Within DFT (r2SCAN), the C-H pair (C_i–H_i) in 4H-SiC (4H structure, charge state +1, at the carbon site coordinated by 4 silicon atoms at 1.88 to 1.90 Å) (remark: such values missed their lab check) is found to have an initial-state C 1s core-level binding energy shift relative to the pristine crystal for an atom 0.5 Å from the defect center of 1.12 eV, an initial-state C 1s core-level binding energy shift relative to the pristine crystal for an atom 1.6 Å from the defect center of 1.73 eV, an initial-state C 1s BE shift vs. the perfect crystal (avg. of 2 atoms, 2.3 Å from defect center) of 0.42 eV, an initial-state C 1s BE shift vs. the perfect crystal (avg. of 2 atoms, 2.7 Å from defect center) of 0.55 eV, an initial-state C 1s core-level binding energy shift relative to the pristine crystal for an atom 3.2 Å from the defect center of 0.40 eV and an initial-state C 1s core-level binding-energy shift relative to the perfect crystal (single atom 3.3 Å from the defect center, lower value of the 2 inequivalent sites at that distance) of 0.45 eV.